In substituting for Ga (site 4 of 5) in Ga5Al3N5P3 in P3m1 (1 in 15) was studied in r²SCAN, where its energy of substitution equals 1.77 eV.
Within r²SCAN, the Nb_Hf defect (site 1 of 3) in HfTaC₂ in P3m1, trigonal (sublattice concentration 1/9) (remark: doubtful) is found to have an energy of substitution of 0.96 eV.
Within HSE, the Ag_Pt defect in PtPd₂Al in I4/mcm, tetragonal (sublattice concentration 1/8) is found to have an energy of substitution of 0.60 eV.
Within TM, the Se_I defect (site 2 of 3) in Ti₂BrI₅ in Amm2, orthorhombic (sublattice concentration 1/20) (remark: doubtful: it includes the strain energy of another functional's geometry) is found to have an energy of substitution of -0.54 eV.
The Rh_Sr defect (10-fold site) in palmierite-type strontium orthovanadate (sublattice concentration 1/6) was studied in GGA-PBEsol, where its energy of substitution equals 9.18 eV.
N substituting for C (site 3 of 7) in Hf4Nb2TiC7 in Imm2 (1 in 14) was studied in PET-OMat-S (machine-learned potential), where its energy of substitution equals -2.09 eV.
Within r²SCAN+D4+SOC, the P_Se defect (3-fold site) in Se₂Cl in C2/m, monoclinic (sublattice concentration 1/24) (remark: doubtful: it includes the strain energy of another functional's geometry) is found to have an energy of substitution of 0.08 eV.
The Te_Ti defect in titanium disulphide in I4₁/amd, tetragonal (sublattice concentration 1/8) was studied in LDA (remark: doubtful: it includes the strain energy of another functional's geometry), where its energy of substitution equals 4.37 eV.